Task: estimate the r2SCAN result for Mg3N2 (magnesium nitride) (P63/mmc, #194) (-1.5% (0001) biaxial strain).
Answer: atomic volume 12.2 Å3/atom

Task: estimate the r2SCAN+SOC result for BaAs2InS4 (I222, #23) (with the lattice vectors of BaAu2InS4).
Answer: D(E) averaged from about 0.2 eV below to about 0.2 eV above EF 0.249 states/eV per atom

Task: estimate the r2SCAN result for Y3Ru2In (P4/mmm).
Answer: atomic volume 21.9 Å3/atom

Task: estimate the HSE06 result for TaPt2 (I4/mmm, #139).
Answer: D(E) averaged from about 0.2 eV below to about 0.2 eV above EF 0.295 states/eV per atom, average Fermi velocity 6.604 10⁵ m/s, shear modulus (VRH average) 85.67 GPa, aggregate Young's modulus Y (VRH) 232.9 GPa, C11 335.3 GPa and C12 292.5 GPa

Task: estimate the PBEsol result for VTa5Pt2 (P-4m2).
Answer: wavenumber of the lowest-lying optical phonon at the Brillouin zone centre (negative if imaginary) 66.75 cm-1

Q: What does r2SCAN+D3(BJ) give for 2H-SnS2 (P-3m1)?
A: The enthalpy of formation is -0.60 eV atom⁻¹.
Experiment gives SnS2 (P-3m1) a formation enthalpy of -153.6 kJ/mol (hexagonal, 298.15 K).

Task: estimate the HSE06 result for Zr2NiSb (Amm2, #38).
Answer: isotropic aggregate VS 2.871 km s⁻¹ and Debye temperature from elastic wave velocities 354.3 K

Task: estimate the HSE06 result for CsKPF6 (P3m1, #156) (remark: without LO-TO splitting).
Answer: highest phonon wavenumber at q = 0 (without LO–TO splitting) 546 cm-1

Task: estimate the r2SCAN result for Ag2ZnSnS3Se (Cm).
Answer: enthalpy of formation -0.48 eV atom⁻¹

Q: What does PBEsol give for SrHfPd2Al (I-4m2, #119)?
A: The ρλ product along [001] is 16.78 10⁻¹⁶ Ω m².

Q: What does LDA give for Ag3Tl3TeSe5 (Cm, #8)?
A: The calculated band gap is 0.00 eV.

Q: What does r2SCAN give for Au2SnGeBr6 (R-3, #148) (remark: doubtful: the cell's symmetry or starting geometry may have kept it from a lower structure; without LO-TO splitting)?
A: The highest phonon wavenumber at q = 0 (without LO–TO splitting) is 156 cm-1.

Q: What does MS2 give for KNaZn2Sb2 (P-3m1, #164)?
A: The calculated smallest valence-to-conduction band gap at the same k-point is 0.734 eV.

Q: What does PBEsol give for MgCu5 (P-62m, #189)?
A: The atomic volume is 12.3 Å3/atom.

Q: What does r2SCAN give for cubic antiperovskite Sr3SiO (remark: without LO-TO splitting)?
A: The highest phonon wavenumber at q = 0 (without LO–TO splitting) is 288 cm-1.

Task: estimate the r2SCAN result for ScGaAlN3 (Imm2) (-0.75% uniaxial strain along [010]).
Answer: wavenumber of the lowest-lying optical phonon at the Brillouin zone centre (negative if imaginary) 164.1 cm-1, orientation-averaged phonon thermal conductivity at 300 K 7.388 W m-1 K-1 and κl,avg (300 K, no isotope scattering) 7.402 W m-1 K-1